Simulation summary

Q: What does r2SCAN give for an O atom (bonded to 3 In and 1 Ga; 3.71 Å from the defect) at interstitial H (charge +1; as a hydroxyl; nearest metals In at 2.4 Å, Zn at 2.6 Å, In at 2.6 Å, In at 2.9 Å and Ga at 3.0 Å) in a-In–Ga–Zn–O with cation ratio In:Ga:Zn = 3:1:1 (remark: such values missed their lab check; a learned potential made the glass)?
A: The nuclear quadrupole coupling constant C_Q of ¹⁷O is 1.00 MHz and the EFG asymmetry parameter η is 0.49.

Task: estimate the transition-state theory on r2SCAN+rVV10 with PBEsol's prefactor result for a single Bi adatom at an A step (with a square microfacet) of Ti(0001) (remark: this method missed its lab check on barriers).
Answer: rate constant k(25 °C) per path for hops along the step's lower edge 2.3e+08 s⁻¹, rate constant k(100 °C) per path for hops along the step's lower edge 1.3e+09 s⁻¹, rate constant k(250 °C) per path for hops along the step's lower edge 8.9e+09 s⁻¹ and rate constant k(400 °C) per path for hops along the step's lower edge 2.6e+10 s⁻¹

Q: What does r2SCAN with semicore states give for an O atom (bonded to 2 In, 1 Ga and 1 Zn at 2.00 to 2.32 Å) in a-In–Ga–Zn–O with cation ratio In:Ga:Zn = 1:4:1 (defect-free, quenched sample 7) (remark: such values missed their lab check; a learned potential made the glass; the sign means little, as η is near 1)?
A: The nuclear quadrupole coupling constant C_Q of ¹⁷O is -2.91 MHz.

Q: What does HSE06 give for an O vacancy complexed with NH near the a-Al2O3/β-Ga2O3(-201) heterointerface (1.1 Å into the amorphous Al2O3 from interface 1) (remark: one site in one model; a lower structure may be missing; not checked against measurements)?
A: The binding energy (positive if bound) relative to a free NH radical (Fermi level at mid-gap of β-Ga2O3) is 4.16 eV.

Task: estimate the optB86b-vdW on r2SCAN geometries result for Cd migration by the vacancy mechanism in TiSi2 in Fddd (on Si's site, paired with a vacancy of Si, axes a < b < c) (remark: not checked against measurements; activation energies built on it missed their lab check).
Answer: in-plane migration barrier, (001) plane 0.93 eV, upper bound on the 3D migration barrier 1.17 eV and energy of the highest solute–vacancy exchange transition state above the lowest-energy solute–vacancy pair 0.88 eV

Task: estimate the r2SCAN+rVV10 result for the reaction O-H* + Al2Me6 → O-Al2Me5* + CH4 (first ligand exchange) on hydroxylated Al2O3(0001) of the α phase, with 15.3 bridging OH groups per nm² (1.37 nm² cell) (remark: not checked against measurements; a bond of the adsorbed molecule has already changed; that state lies past the path's highest saddle).
Answer: reactant Ead (negative for exothermic adsorption) -1.31 eV

Task: estimate the DD-PBE0 on HSE06 geometries result for a substitutional Au impurity in C in Fd-3m (charge +2, spin 1/2, about C3v symmetry, nucleus: Au with 7 C at 1.89 to 2.54 Å, part of the defect, 1.89 Å from the atom with the most spin) (remark: transition-metal guests' couplings missed their lab check; the orbital term is left out, and may be large).
Answer: ¹⁹⁷Au isotropic hyperfine coupling constant -31.4 MHz and ¹⁹⁷Au anisotropic hyperfine coupling b (A∥ = a + 2b) 38.7 MHz

Task: estimate the r2SCAN molecular dynamics result for one impact of a neutral 25 eV H atom on single-layer WS2 nanosheet (incident along the normal, aimed at a point 0.1 Å from the highest W atom, on a line that passes 1.77 Å from S at the top and 1.80 Å from S at the top, slab at 0 K, at the moment of the greatest force on the projectile) (remark: one trajectory, not a mean).
Answer: force F exerted on the projectile 114.4 eV/Å, rNN(projectile–W) 0.83 Å, projectile depth d below the host's uppermost atom (d < 0 above it) 0.75 Å and projectile KE 0.72 eV

Q: What does HSE06-D3(BJ)//r2SCAN+rVV10 give for the reaction Cl(g) + H* → HCl(g) (abstraction by a radical) at a surface Si atom on H-terminated Si(111) (1.15 nm² cell) (remark: not checked against measurements; other bonds change too)?
A: The E(separated products) − E(separated reactants) is -1.13 eV, the E(adsorbed products before desorption) − E(separated reactants) is -1.37 eV and the energy required to desorb the gaseous product is 0.24 eV.

Q: What does r2SCAN on r2SCAN+rVV10 geometries give for one triplet O2 molecule in amorphous Sc2O3 (at one cell's bottleneck, in a ring of 4 Sc and 4 O atoms, centred 1.1 Å from the nearest atom of the undisturbed glass, closest contact O to Sc 2.21 Å) (remark: not checked against measurements; a learned potential made the glass; bonds of the glass change; the search can miss sites where the gas takes an electron or reacts; for the intact gas, which may also react with the glass; the gas is partly an ion, which semilocal DFT favours; some of the gas's spin passes to the glass; one of the path's saddles is unconfirmed, so the barrier may be too low; a lower path may be missing)?
A: The bottleneck energy of the easiest permeation path through the glass, relative to the permeant in vacuum is 3.46 eV and the ETS − E_min for diffusion (TS: highest point of the easiest path through the glass, min: lowest-energy site) is 2.50 eV.

Q: What does r2SCAN+rVV10 give for the removal of one surface atom as Ag(g) on bare Ag(111) following nitrogen adsorption, 6.9 × 10¹⁴ cm⁻² N added (0.86 nm² cell) (remark: not checked against measurements; a rebuilt layer, which a real surface needn't reach; an upper bound)?
A: The minimum removal energy over the sites sampled, any ligands coming from the surface is 4.02 eV.

Q: What does r2SCAN on r2SCAN+rVV10 geometries give for a freestanding (001)-oriented tetragonal HfO2 (P42/nmc) thin film with a thickness of 6 cation layers (indexed on a 3.6 × 3.6 × 5.2 Å cell, with 2 × (O added as a peroxide) on each face per 25 Å² cell) (remark: not checked against measurements; the bare film is only metastable; it may have no barrier to the lower form; only metastable)?
A: The adsorption energy per O atom as peroxide, relative to the bare film and O2 (negative if favorable) is 0.412 eV.

Task: estimate the DD-PBE0 on HSE06 geometries result for Zn on Si's site next to interstitial Co in diamond cubic Si in Fd-3m (charge -1, spin 1, about C3v symmetry).
Answer: total spin population on the Co atoms 1.54 electrons, total spin population on the Si atoms 0.38 electrons and total spin population on the Zn atoms 0.08 electrons

Q: What does rev-vdW-DF2 give for the reaction NH* + O* → OH* + N* on Al/Ru-terminated RuAl(110)?
A: The length of the breaking N-H bond in the transition state is 1.36 Å, the transition-state H–O distance for the bond being formed is 1.26 Å, the magnitude of the imaginary frequency at the transition state in the rigid-slab approximation is 1651 1/cm, the total net Bader charge of the adsorbed species in the TS geometry is -2.15 e and the ZPE correction to the forward barrier is -0.15 eV.

Q: What does HSE06 give for a pair made of interstitial H and a Ti-on-Mg substitution in MgO in Fm-3m (charge 0, spin 1/2, about Cs symmetry, nucleus: O with 5 Mg at 2.00 to 2.25 Å, 1 H at 2.01 Å and 1 Ti at 2.18 Å, 2.18 Å from the atom with the most spin)?
A: The principal component of A(¹⁷O) with the smallest absolute value is -4.88 MHz, the intermediate-magnitude principal value of the ¹⁷O hyperfine tensor is 7.46 MHz, the ¹⁷O A-tensor eigenvalue of largest magnitude is 11.4 MHz and the core-polarization contribution to the ¹⁷O isotropic hyperfine coupling constant is 1.56 MHz.

Q: What does HISS give for a Cl-on-O substitution in cuprite (Cu2O) (net spin 0 μB at charge +1 and 1 μB at charge 0) (remark: it has rearranged away from the named sites; one charge is never the lowest (negative U); such values missed their lab check)?
A: The E_rel (q = +1, from the q = 0 geometry) is 1.44 eV.

Task: estimate the r2SCAN result for a Zn atom (bonded to 4 O; 2.91 Å from the defect) at an O vacancy (charge +2; the missing O was bonded to 2 In and 2 Zn; nearest metals Zn at 2.1 Å, Zn at 2.5 Å, In at 2.5 Å, Zn at 2.9 Å and In at 2.9 Å) in amorphous oxide of In and Zn in the atomic ratio 1:3 (remark: not checked against measurements; a learned potential made the glass; includes a lasting rearrangement of the glass; without the cell's charged background, about 0.2 eV higher per unit of positive charge; with the core hole its sign may differ).
Answer: initial-state Zn 1s core-level binding energy shift relative to the Zn average in the defect-free film 0.01 eV and initial-state Zn 1s core-level shift (CLS) from the same atom's binding energy in the pristine structure -0.13 eV

Task: estimate the r2SCAN+rVV10 result for a Si dangling bond (backed by two Si and one Ge, a centre of the Pb family) near the interface of SiO2 on Si0.5Ge0.5(001) strained to Si (0.9 Å into the Si0.5Ge0.5 from interface 1, total charge 0, reaction: Si-H + H2O → Si-OH + H2) (remark: one path at one site in one model; the reactants have a lower arrangement; not checked against measurements).
Answer: ΔE‡ (forward) 1.38 eV and EFS − EIS -0.46 eV

Q: What does r2SCAN give for Mo-doped α-Ga2O3 (R-3c) with 6.25% of the Ga sites substituted (2.6×10²¹ cm⁻³) (periodic array of neutral dopants, at the undoped r2SCAN lattice, no spin-orbit coupling) (remark: not checked against measurements)?
A: The Mo d-band center (majority spin, in the conduction band) relative to the valence band maximum is 6.91 eV, the low-energy edge of the majority-spin molybdenum d level in the conduction band, referenced to the valence band top is 6.58 eV, the top of the molybdenum d level, majority spin, in the conduction band, above the valence band edge is 7.28 eV, the percent occupancy of the majority-spin Mo d resonant level in the conduction band is 0.0 % and the localization on Mo of the majority-spin Mo d level in the CB is 41 %.

Task: estimate the RPBE on r2SCAN+rVV10 geometries result for an MFM capacitor at 0 V (ferroelectric: Pca21 Hf0.5Zr0.5O2 (111), both electrodes: Pt (111)) (6 cation planes thick, ordered alloy, fcc Pt strained to fit the film, abrupt single-domain model, polarization counted from cubic fluorite, with 1/2 N added for each outermost cation at its top interface, polarized toward the top interface) (remark: not checked against measurements; an electrode reconstructed).
Answer: out-of-plane electric field E_film (negative if opposed to the polarization P) -1.8 MV/cm

Task: estimate the HSE06 ΔSCF on r2SCAN+rVV10 geometries result for a surface Zn atom (bonded to 3 O, and to Cl of the adsorbate; level with the adsorbate-free surface's top heavy atom) beside intact adsorbed MoO2Cl2 on clean wurtzite ZnO(10-10) (coverage 0.75 per nm²) (remark: its lab check passed, but had no case like this; partly dissociated, with a bond stretched by over 18%; its calibration, in a metal, may not carry over; at best metastable, as a reacted form is lower).
Answer: EB(Zn 2p3/2) (adsorbate-free surface E_vac = 0, calibrated to one experimental line) 1027.14 eV

Task: estimate the HSE06 (partly with r2SCAN force constants) + T-matrix result for interstitial Ni in α-GaN (charge +2, 2 unpaired electrons) (remark: not checked against measurements; the defect's scattering is probably a little low; a charged defect's resonance can depend on the cell's size; leaves out scattering by the defect's spin or reorientation).
Answer: lowest resonant phonon-scattering frequency, sharp or broad, from the scattering phase shifts 3.7 THz

Task: estimate the r2SCAN+rVV10//rev-vdW-DF2 result for the reaction Mo(HN(CH3)2)(N(CH3)2)2(NH2)* → Mo(N(CH3)2)2(NH2)* + HN(CH3)2* on Mo/N-terminated β-Mo2N(001) (remark: this method puts whole depositions too far uphill).
Answer: ΔE_rxn (species adsorbed separately) -0.32 eV

Q: What does r2SCAN give for an O atom (bonded to 3 Ga; 2.53 Å from the defect) at an O vacancy holding one H (charge -1; as H on metal; the missing O was bonded to 3 Ga; nearest metals Ga at 1.6 Å, Ga at 1.9 Å, Ga at 2.1 Å, Ga at 3.2 Å and Ga at 3.4 Å) in glassy Ga2O3 (remark: not checked against measurements; a learned potential made the glass; metals trap two of the electrons; without the cell's charged background, about 0.2 eV higher per unit of positive charge; with the core hole its sign may differ)?
A: The initial-state O 1s core-level binding energy shift relative to the O average in the defect-free film is 0.23 eV and the initial-state O 1s core-level shift (CLS) from the same atom's binding energy in the pristine structure is -0.04 eV.